First-principles data

[DFT-HSE06] Zn substituting for Hf near the a-HfO₂/a-InGa₃Zn₂O₈ interface, 2.5 Å into the amorphous HfO2 from interface 2, at a site bonded to 6 O, Fermi level at the VBM of amorphous InGa3Zn2O8, against hcp Zn and hcp Hf (remark: one site in one model; a hybrid's energy for a metal is a doubtful reference; not checked against measurements): formation energy (charge -2) = 11.53 eV
[r2SCAN+rVV10//rev-vdW-DF2] CHCHCCHCHC(ads) on Pt(111) (remark: the same calculation in rev-vdW-DF2 missed its lab check): formation energy (against CH4(g) and H2(g)) = 6.70 eV
[DFT-HSE06] substitutional Hf on the Si site near the Si(001) surface covered with Si₄O₅N₂, 1.7 Å into the amorphous Si4O5N2 from interface 2, at a site bonded to 1 N + 3 O, Fermi level at the VBM of Si, against hcp Hf and Si (remark: one site in one model; a hybrid's energy for a metal is a doubtful reference; not checked against measurements): formation energy (charge 0) = -0.12 eV
[RPBE//rev-vdW-DF2] OH* on PhEt-covered Mo(321) (1.2 PhEt nm⁻²), 1.67 nm² cell, PhEt: ethylbenzene (remark: the same calculation in rev-vdW-DF2 missed its lab check on clean surfaces): formation energy (against H2O(g) and H2(g)) = -1.42 eV
[DD-PBE0] Cl_i defect in amorphous Ga-Zn oxide, cation ratio Ga:Zn = 5:1, mean over sites, Fermi level at the conduction band minimum, against ½Cl2 (remark: a learned potential made the glass; not checked against measurements): formation energy (charge -1) = -1.76 eV
[HISS] As_Ga near the Al₂O₃/cation-terminated In₀.₅Ga₀.₅As(001) interface, 3.1 Å into the In0.5Ga0.5As from interface 1, the upper cation-terminated (001) face of In0.5Ga0.5As against Al2O3, at a site bonded to 4 As, Fermi level at the VBM of In0.5Ga0.5As, against grey As and α-Ga (remark: one site in one model; a hybrid's energy for a metal is a doubtful reference; not checked against measurements): formation energy (charge +2) = 1.39 eV, formation energy (charge +1) = 1.78 eV
[rev-vdW-DF2] CH3CCHCCH3 adsorbed on Al/Cu-terminated θ-CuAl2(101) (remark: this method missed its lab check; the surface itself rearranges): formation energy (against CH4(g) and H2(g)) = 4.92 eV
[DFT-HSE06] N-on-O substitution close to the Al₂O₃/Al₀.₂₅Ga₀.₇₅N(0001) heterointerface, 2.9 Å into the amorphous Al2O3 from interface 2, the N face, (000-1), of Al0.25Ga0.75N against Al2O3, at a site bonded to 3 Al, Fermi level at the VBM of Al0.25Ga0.75N, against N2 molecules and O2 molecules (remark: one site in one model; includes a wider rearrangement of the stack; not converged with the cell's size; not checked against measurements): formation energy (charge +3) = 3.10 eV
[RPBE//rev-vdW-DF2] Al(CH₃)₂Cl₂ adsorbed on the Al/Ru-terminated RuAl(110) surface (remark: the same calculation in rev-vdW-DF2 missed its lab check; a bond is so stretched that an adsorbate may be little more than its pieces; some starts fell apart, so it may be short-lived): formation energy (against Al(s), CH4(g), HCl(g) and H2(g)) = -1.12 eV
[optB88-vdW//rev-vdW-DF2] CH2CH(CH)O adsorbed on Ir(100) (remark: the same calculation in rev-vdW-DF2 missed its lab check): formation energy (against CH4(g), H2O(g) and H2(g)) = 2.37 eV
[HISS] self-trapped holes (a peroxide at charge +2) in amorphous In-Zn oxide (In:Zn = 5:1), on atoms within a few Å of an O site at the top of the valence band, originally bonded to In at 2.16 Å, In at 2.16 Å, In at 2.25 Å, In at 2.49 Å, Fermi level at the conduction band minimum, against the perfect film (remark: a learned potential made the glass; not checked against measurements, and a related check on crystals missed; one site in one model): formation energy (charge +2) = 3.08 eV
[RPBE//rev-vdW-DF2] SiH₃ on Cl-precovered Ru(0001) (6.9 Cl/nm²), 1.02 nm² cell (remark: the same calculation in rev-vdW-DF2 missed its lab check on clean surfaces): formation energy (against SiH4(g) and H2(g)) = -0.16 eV, change in adsorption energy from the clean surface (positive if weaker) = 1.80 eV
[DFT-HSE06] In substituting for Al near the a-Al₂O₃/a-In₃GaZn₂O₈ interface, 2.0 Å into the amorphous Al2O3 from interface 2, at a site bonded to 4 O, Fermi level at the VBM of amorphous In3GaZn2O8, against tetragonal In and fcc Al (remark: one site in one model; a hybrid's energy for a metal is a doubtful reference; not checked against measurements): formation energy (charge 0) = 4.75 eV
[DFT-HSE06] H_i defect in amorphous In-Hf oxide, cation ratio In:Hf = 5:1, mean over 8 sites with 3 In around the hydroxyl's O, Fermi level at the conduction band minimum, against ½H2 (remark: a learned potential made the glass; not checked against measurements): formation energy (charge +1) = -0.67 eV
[HISS] O interstitial in amorphous In₂O₃, at a site where it rests at charge 0 as a peroxide ion, with O bonded to In at 2.20 Å, In at 2.49 Å, In at 2.58 Å, In at 2.65 Å, and O bonded to In at 2.21 Å, In at 2.27 Å, In at 2.31 Å, Fermi level at the conduction band minimum, against ½O2 (remark: a learned potential made the glass; not checked against measurements, and a related check on crystals missed; one site in one model): formation energy (charge -2) = -1.15 eV
[DD-PBE0] interstitially incorporated O₂ molecule in amorphous indium-zinc oxide (In:Zn molar ratio of 2:1), at a site beside a void where it rests at charge 0 as a triplet O2 molecule, with O bonded to Zn at 2.45 Å, and O bonded to In at 2.59 Å, Fermi level at the conduction band minimum, against O2 gas (remark: a learned potential made the glass; not checked against measurements, and a related check on crystals missed; without dispersion; one site in one model): formation energy (charge -2) = 0.60 eV
[optB88-vdW//rev-vdW-DF2] atomic H adsorbed on Si-terminated C54-TiSi2(111) precovered with 17.6 H per nm², 1.36 nm² cell (remark: the same calculation in rev-vdW-DF2 missed its lab check on clean surfaces; the surface itself rearranges; the layer has a lower arrangement that the search missed; the search may have missed a lower arrangement of the layer; may include a further rebuilding of the surface): formation energy (against H2(g)) = -0.21 eV, change in adsorption energy from the clean surface (positive if weaker) = 0.04 eV
[rev-vdW-DF2] Cu(CF3C(O)CC(CF3)O)(hfac) adsorbed on Al/Cu-terminated η2-CuAl(001) (axes b < c < a), hfac: hexafluoroacetylacetonate (remark: this method missed its lab check; some starts fell apart, so it may be short-lived): formation energy (against Cu(s), H2O(g), CH4(g), HF(g) and H2(g)) = 15.34 eV
[r2SCAN+rVV10//rev-vdW-DF2] CH₃CCH₂ on the Ni/Si-terminated NiSi(010) surface (b < a < c setting) (remark: the same calculation in rev-vdW-DF2 missed its lab check): formation energy (against CH4(g) and H2(g)) = 1.95 eV
[DFT-HSE06] interstitial-type O defect near the boundary of non-crystalline SiO₂ on non-crystalline InGaZnO₄, 6.2 Å into the amorphous SiO2 from interface 2, bonded to 1 O + 1 Si at charge 0, Fermi level at the VBM of amorphous InGaZnO4, against O2 molecules (remark: one site in one model; not checked against measurements): formation energy (charge 0) = 1.67 eV
[DFT-HSE06] Ga substituting for Hf near the a-HfO₂/a-InGaZn₄O₇ interface, 0.4 Å into the amorphous HfO2 from interface 2, at a site bonded to 7 O, Fermi level at the VBM of amorphous InGaZn4O7, against α-Ga and hcp Hf (remark: one site in one model; a hybrid's energy for a metal is a doubtful reference; not checked against measurements): formation energy (charge +1) = 5.57 eV, formation energy (charge 0) = 7.61 eV, formation energy (charge -1) = 8.73 eV
[RPBE//rev-vdW-DF2] Zr(CH3)2 adsorbed on Al-terminated D023-ZrAl3(110) (remark: the same calculation in rev-vdW-DF2 missed its lab check): formation energy (against Zr(s), CH4(g) and H2(g)) = 0.77 eV
[r2SCAN+rVV10//rev-vdW-DF2] N(CH₃)₂ adsorbed on Si-terminated NbSi₂(10-12) precovered with 5.9 C per nm², 1.53 nm² cell (remark: the same calculation in rev-vdW-DF2 missed its lab check on clean surfaces; the surface itself rearranges; the layer rearranges into a lower form than its reference; the search may have missed a lower arrangement of the layer; the layer is metastable): formation energy (against CH4(g), NH3(g) and H2(g)) = 1.44 eV, change in adsorption energy from the clean surface (positive if weaker) = 0.75 eV
[r2SCAN+rVV10//rev-vdW-DF2] SiH₂CH₃ adsorbed on Si-terminated IrSi(011) (b < a < c) precovered with 7.6 Si nm⁻², 1.57 nm² cell (remark: the same calculation in rev-vdW-DF2 missed its lab check on clean surfaces): formation energy (against CH4(g), SiH4(g) and H2(g)) = -0.67 eV, change in adsorption energy from the clean surface (positive if weaker) = 0.91 eV